First-principles data

crystal & space group & system & theory & result \\
\hline
Hf$_2$Zr$_2$C$_3$S & Cmmm, orthorhombic & (1,1) superlattice & mBEEF & average DOS within approximately ±0.4 eV of the Fermi level 0.252 states/eV per atom \\
MgPd$_3$ & Pmmn, orthorhombic & - & DFT-LDA & average DOS within approximately ±0.4 eV of the Fermi level 0.794 states/eV per atom \\
rock-salt HgTe & Fm$\bar{3}$m, cubic & - & r2SCAN meta-GGA & average DOS within approximately ±0.4 eV of the Fermi level 0.526 states/eV per atom \\
YbPdPtPb & P4/mmm & 1 + 1 superlattice & DFT-LDA & average DOS within approximately ±0.4 eV of the Fermi level 3.290 states/eV per atom \\
YCd$_3$ & Fm$\bar{3}$m, cubic & - & HSE06 hybrid DFT & average DOS within approximately ±0.4 eV of the Fermi level 0.287 states/eV per atom \\
Ce$_2$Se$_2$BrCl & P$\bar{4}$m2, tetragonal & (1,1) superlattice & r2SCAN meta-GGA & average DOS within approximately ±0.4 eV of the Fermi level 0.974 states/eV per atom; spin polarization near E$_F$ 99.87 %; largest single-site spin moment (m$_{max}$) 0.989 μ_B \\
SmCoGe & P4/nmm, tetragonal & - & PBEsol+SOC & average DOS within approximately ±0.4 eV of the Fermi level 2.797 states/eV per atom; largest single-site spin moment (m$_{max}$) 5.444 μ_B; highest atom-resolved orbital moment m$_L$ in absolute value 1.763 μ_B \\
Ti$_2$In & Cmcm, orthorhombic & - & LAK & average DOS within approximately ±0.4 eV of the Fermi level 0.905 states/eV per atom \\